Simulation summary

Crystal & Symmetry & Theory & Result \\
\hline
cerium tin hydride Ce$_{2}$SnH$_{2}$ & I4/mmm, No. 139 & r²SCAN & mean Bader basin volume (Ce) 22.0 Å³; mean Bader basin volume (Sn) 37.5 Å³; mean Bader basin volume (H) 8.0 Å³ \\
potassium cadmium fluoride K$_{5}$CdF$_{8}$ & I$\bar{4}$, No. 82 & r²SCAN & mean Bader basin volume (K) 17.9 Å³; mean Bader basin volume (Cd) 13.8 Å³; mean Bader basin volume (F) 14.9 Å³ \\
LiScTeS4 & Imma & r²SCAN & mean Bader basin volume (Li) 3.9 Å³; mean Bader basin volume (Sc) 10.1 Å³; mean Bader basin volume (Te) 19.4 Å³; mean Bader basin volume (S) 30.9 Å³ \\
intermetallic LaRuGa$_{3}$ & Pm$\bar{3}$m, No. 221 & r²SCAN & mean Bader basin volume (La) 25.5 Å³; mean Bader basin volume (Ru) 20.7 Å³; mean Bader basin volume (Ga) 19.9 Å³ \\
FrSiP$_{2}$O$_{7}$F & P2$_{1}$, No. 4 & r²SCAN & mean Bader basin volume (Fr) 41.9 Å³; mean Bader basin volume (Si) 2.4 Å³; mean Bader basin volume (P) 2.8 Å³; mean Bader basin volume (O) 15.3 Å³; mean Bader basin volume (F) 15.0 Å³ \\
C$_{15}$H$_{16}$Cl$_{4}$S$_{2}$Sn & C2/c, No. 15 & r2SCAN+rVV10 & mean Bader basin volume (Sn) 13.6 Å³; mean Bader basin volume (C) 10.5 Å³; mean Bader basin volume (H) 6.5 Å³; mean Bader basin volume (S) 22.1 Å³; mean Bader basin volume (Cl) 32.2 Å³ \\
Pu$_{2}$PON & P3m1, No. 156 & r²SCAN & mean Bader basin volume (Pu) 17.5 Å³; mean Bader basin volume (P) 24.1 Å³; mean Bader basin volume (O) 11.4 Å³; mean Bader basin volume (N) 13.5 Å³ \\
yttrium platinum copper silicide Y$_{2}$Pt$_{3}$CuSi$_{4}$ & P$\bar{4}$m2, No. 115 & r²SCAN & mean Bader basin volume (Y) 14.8 Å³; mean Bader basin volume (Pt) 25.0 Å³; mean Bader basin volume (Cu) 13.9 Å³; mean Bader basin volume (Si) 12.5 Å³ \\
intermetallic ScMgNiPt & F$\bar{4}$3m, No. 216 & r²SCAN & mean Bader basin volume (Sc) 10.1 Å³; mean Bader basin volume (Mg) 5.4 Å³; mean Bader basin volume (Ni) 18.6 Å³; mean Bader basin volume (Pt) 28.8 Å³ \\
copper nickel rhodium oxide Cu$_{3}$Ni$_{2}$RhO$_{6}$ & C2/m, No. 12 & r2SCAN+U & mean Bader basin volume (Cu) 14.2 Å³; mean Bader basin volume (Ni) 8.2 Å³; mean Bader basin volume (Rh) 10.7 Å³; mean Bader basin volume (O) 10.5 Å³ \\
Sc5AgGa4 & P4/mmm & r²SCAN & mean Bader basin volume (Sc) 12.2 Å³; mean Bader basin volume (Ag) 26.6 Å³; mean Bader basin volume (Ga) 25.4 Å³ \\
sodium barium neptunium fluoride Na$_{2}$BaNpF$_{8}$ & I$\bar{4}$m2, No. 119 & r2SCAN+U & mean Bader basin volume (Na) 9.0 Å³; mean Bader basin volume (Ba) 22.9 Å³; mean Bader basin volume (Np) 15.7 Å³; mean Bader basin volume (F) 15.7 Å³ \\